Calculated properties

formula  case  method  remark  result
polycrystalline fcc Rh interconnect line with a 2 nm nonconducting liner  aspect ratio 2, 295 K, diffuse walls, grain length = line width  r²SCAN + a Boltzmann-Landauer line model  not checked against measurements; some of the line model's inputs missed their lab checks; the functionals differ widely on the bulk resistivity  resistance per length (10 nm wide trench) 1380 Ω/μm; resistance per length (15 nm wide trench) 331 Ω/μm; resistance per length (20 nm wide trench) 138 Ω/μm; resistance per length (50 nm wide trench) 13.0 Ω/μm
polycrystalline bcc Mo interconnect line with no liner  aspect ratio 2, 295 K, diffuse walls, grain length = line width  PBEsol + a Boltzmann-Landauer line model  not checked against measurements; some of the line model's inputs missed their lab checks; the grain boundaries' resistance may not be converged  resistance per length (8 nm wide trench) 1700 Ω/μm; resistance per length (10 nm wide trench) 922 Ω/μm; resistance per length (15 nm wide trench) 311 Ω/μm; resistance per length (20 nm wide trench) 147 Ω/μm; resistance per length (50 nm wide trench) 15.5 Ω/μm